[r2SCAN+rVV10] NH2-functionalized (101) face of α-cristobalite SiO2 (4.9 groups/nm²), band of the rock of NH2 bonded to Si (mixed with the motion of the slab's own bonds; Si-N stretch of NH2 bonded to Si; 4 modes per cell) at the reacting site after the step N-H* + HfCl4 → N-HfCl3* + HCl, slab model with a cell area of 1.6 nm² (remark: not checked against measurements; one of several forms of this termination; the product may have lower forms): out-of-plane IR intensity per cell = 79 km/mol